{"formula": "pristine wurtzite ZnO(10-10)", "case": "Mo atom (in ClMoO2; bonded to 2 O and Cl, and to 2 O of the surface) of reacted MoO2Cl2 (split into ClMoO2 (on O and Zn) and Cl (on Zn)), adsorbed at a surface density of 0.75 × 10¹⁴ per cm²", "xc": "HSE06 ΔSCF on r2SCAN+rVV10 geometries", "remark": "not checked against measurements; other products may be lower; less sure, as electrons probably drifted into a level that the hole pulls down; less sure for a transition metal in a compound", "core-level Mo 3d5/2 binding-energy shift (relative to Mo bonded to 2 O and 2 Cl in gaseous MoO2Cl2) [eV]": -2.19}
{"formula": "aminated monoclinic HfO2(001), with 3.8 bridging NH2 and 3.8 bridging OH per nm²", "case": "Mo atom (bonded to 2 O and 2 Cl, and to O of the surface) of intact adsorbed MoO2Cl2, coverage 0.95 per nm²", "xc": "r2SCAN ΔSCF on r2SCAN+rVV10 geometries", "remark": "not checked against measurements; the surface is metastable, as it has a lower form; less sure, as electrons probably drifted into a level that the hole pulls down; less sure for a transition metal in a compound", "core-level Mo 3d5/2 binding-energy shift (relative to Mo bonded to 2 O and 2 Cl in gaseous MoO2Cl2) [eV]": -2.74, "final-state (screening) part of the Mo 3d5/2 shift (relative to Mo bonded to 2 O and 2 Cl in gaseous MoO2Cl2) [eV]": -1.64}
{"formula": "bare Au(111)", "case": "Mo atom (in Cl4Mo; bonded to 4 Cl, and to 2 Au of the surface) of the adsorbed product of the step MoCl5 → MoCl4* + Cl*, coverage 0.86 per nm²", "xc": "r2SCAN ΔSCF on r2SCAN+rVV10 geometries", "remark": "not checked against measurements; the real surface's full reconstruction is left out; the product may have lower forms; about the mean of a spin-split line; less sure for a transition metal in a compound", "core-level Mo 3d5/2 binding-energy shift (relative to Mo bonded to 6 C in gaseous hexacarbonylmolybdenum, after adding the adsorbate-free surface's work function) [eV]": -1.22, "initial-state part of the Mo 3d5/2 shift (relative to Mo bonded to 6 C in gaseous hexacarbonylmolybdenum, after adding the adsorbate-free surface's work function) [eV]": 1.64, "final-state (screening) part of the Mo 3d5/2 shift (relative to Mo bonded to 6 C in gaseous hexacarbonylmolybdenum, after adding the adsorbate-free surface's work function) [eV]": -2.86}
{"formula": "bare Ni(111)", "case": "Mo atom (in C5MoO5; bonded to 5 C and O, and to 3 Ni of the surface) of reacted Mo(CO)6 (split into C5MoO5 (on Ni) and CO (on Ni)), coverage 1.20 per nm²", "xc": "r2SCAN ΔSCF on r2SCAN+rVV10 geometries", "remark": "not checked against measurements; other products may be lower; less sure for a transition metal in a compound", "core-level Mo 3d5/2 binding-energy shift (relative to Mo bonded to 6 C in gaseous hexacarbonylmolybdenum, after adding the adsorbate-free surface's work function) [eV]": -2.21, "initial-state part of the Mo 3d5/2 shift (relative to Mo bonded to 6 C in gaseous hexacarbonylmolybdenum, after adding the adsorbate-free surface's work function) [eV]": 0.52, "final-state (screening) part of the Mo 3d5/2 shift (relative to Mo bonded to 6 C in gaseous hexacarbonylmolybdenum, after adding the adsorbate-free surface's work function) [eV]": -2.73}
{"formula": "clean CoSi2(111) with the surface stacking sequence Si/Co/Si", "case": "Mo atom (bonded to 6 F) of intact adsorbed MoF6, adsorbed at a surface density of 0.91 × 10¹⁴ per cm²", "xc": "RPBE ΔSCF on r2SCAN+rVV10 geometries", "remark": "not checked against measurements; partly dissociated, with a bond stretched by over 18%; at best metastable, as a reacted form is lower; about the mean of a spin-split line; less sure for a transition metal in a compound", "core-level Mo 3d5/2 binding-energy shift (relative to Mo bonded to 6 F in gaseous MoF6, after adding the adsorbate-free surface's work function) [eV]": -8.59}
{"formula": "bare (0001)-oriented cobalt surface", "case": "Mo atom (bonded to 8 C, and to 4 Co of the surface) of intact adsorbed Mo(C6H6)2, adsorbed at a surface density of 1.19 × 10¹⁴ per cm²", "xc": "r2SCAN ΔSCF on r2SCAN+rVV10 geometries", "remark": "not checked against measurements; partly dissociated, with a bond stretched by over 18%; about the mean of a spin-split line; less sure for a transition metal in a compound", "core-level Mo 3d5/2 binding-energy shift (relative to Mo bonded to 12 C in gaseous Mo(C6H6)2, after adding the adsorbate-free surface's work function) [eV]": 0.37, "initial-state part of the Mo 3d5/2 shift (relative to Mo bonded to 12 C in gaseous Mo(C6H6)2, after adding the adsorbate-free surface's work function) [eV]": 3.15, "final-state (screening) part of the Mo 3d5/2 shift (relative to Mo bonded to 12 C in gaseous Mo(C6H6)2, after adding the adsorbate-free surface's work function) [eV]": -2.78}
{"formula": "Cl/Si0.5Ge0.5(100)-(2×1) with two Cl per dimer, one on each atom", "case": "Mo atom (in Cl2MoO2; bonded to 2 O and 2 Cl, and to Cl of the surface) of reacted MoO2Cl2 (turned into Cl3MoO2 (with Cl from the slab, on Si)), adsorbed at a surface density of 0.82 × 10¹⁴ per cm²", "xc": "PBEsol ΔSCF on r2SCAN+rVV10 geometries", "remark": "not checked against measurements; one random arrangement of the alloy; other products may be lower; less sure, as electrons probably drifted into a level that the hole pulls down; less sure for a transition metal in a compound", "core-level Mo 3d5/2 binding-energy shift (relative to Mo bonded to 2 O and 2 Cl in gaseous MoO2Cl2) [eV]": -2.59}
{"formula": "bare InP(110)", "case": "Mo atom (bonded to 6 F, and to P of the surface) of intact adsorbed MoF6, coverage 0.68 per nm²", "xc": "PBEsol ΔSCF on r2SCAN+rVV10 geometries", "remark": "not checked against measurements; less sure, as electrons probably drifted into a level that the hole pulls down; less sure for a transition metal in a compound", "core-level Mo 3d5/2 binding-energy shift (relative to Mo bonded to 6 F in gaseous MoF6) [eV]": -5.59}